At the PET-MAD (a learned potential) level, a Σ19(116) grain boundary in W with Cl in hole 1 and Cl in hole 3 and its tight atom taken out shows a segregation energy per defect of -3.26 eV, a boundary energy of -0.985 J/m² and an excess volume of 1.50 Å.

At the PET-MAD (a learned potential) level, a Σ27(552) grain boundary in Mo with S for its roomy atom and its tight atom taken out shows a segregation energy per defect of -1.50 eV and an excess volume of 0.883 Å.

At the PET-MAD (a learned potential) level, a Σ13(510) Cu grain boundary with S substituted at the loose site and a vacancy at the tight site shows a segregation energy per defect of -0.768 eV, a boundary energy of 0.757 J/m² and an excess volume of 0.858 Å.

According to PET-OMATPES (a learned potential), the Co Σ5(210) GB with H_i (site 2) + P_Co (tight site) has a segregation energy per defect of -1.04 eV, a boundary energy of -0.926 J/m² and an excess volume of 0.827 Å.

According to PET-MAD (a learned potential), a Σ11(113) grain boundary in Ir with P for its roomy atom has a segregation energy per defect of -0.941 eV, a boundary energy of -0.771 J/m² and an excess volume of 1.28 Å.

At the PET-MAD (a learned potential, grain ang: 20, relaxed ang: 14) level, a Σ5(310) grain boundary in Mo with C in hole 1 shows a segregation energy per defect of -2.15 eV and an excess volume of 0.372 Å.

At the PET-MAD (a learned potential) level, the second variant of the (11-23) grain boundary in ruthenium with its loosely packed atom missing shows a segregation energy per defect of 0.137 eV, a boundary energy of 3.19 J/m² and an excess volume of 0.841 Å.

At the PET-MAD (a learned potential) level, the Ru grain boundary on (20-21) with interstitial hole 1 occupied by B shows a segregation energy per defect of -1.45 eV, a boundary energy of -0.143 J/m² and an excess volume of 0.270 Å.